Simulation summary

- ScVIr6 (P4/mmm), +0.75% shear strain between [100] and [001]: r²SCAN DOS near E_F (about ±0.2 eV) 0.727 states/eV per atom, energy relative to the unstrained structure 0.603 meV/atom, shearing stress (τ) 1.758 GPa